Formula & Space group & System & Method & Remark & Result \\
\hline
anatase (titania) & - & N incorporated on the O sublattice, spin magnetic moments of 0 and 1 μB in charge states +5 and +4, respectively & DFT (r2SCAN) & it has rearranged away from the named sites; one charge is never the lowest (negative U); the host also self-traps holes; from an extrapolated curve; such barriers missed their lab check, and real ones can be far lower & activation barrier for capture of a hole at charge +4, Marcus model 0.00 eV \\
4H-carborundum & P6$_3$mc & Mg incorporated on the Si sublattice complexed with Si on the C site, on the hexagonal site of Si and the quasi-cubic site of C, magnetic moment 2 μB at charge +2 and 1 μB at charge +1, metastable configuration at charge +2 & hybrid DFT (HSE06) & it has rearranged away from the named sites; one charge is never the lowest (negative U); such barriers missed their lab check, and real ones can be far lower & nonradiative electron capture barrier in the Marcus approximation, charge state +2 before capture 1.05 eV; E$_b$,p (classical, CC diagram, q = +1 before capture) 0.04 eV; activation barrier for capture of a hole at charge +1, Marcus model 0.01 eV \\
Si (elemental silicon) & - & substitutional Au dopant complexed with Mn in an interstitial position, spin magnetic moments of 3 and 4 μB in charge states +1 and 0, respectively & hybrid DFT (HSE06) & may be a broken-symmetry spin state; such barriers missed their lab check, and real ones can be far lower & nonradiative electron capture barrier in the Marcus approximation, charge state +1 before capture 0.88 eV; activation barrier for capture of a hole at charge 0, Marcus model 0.36 eV \\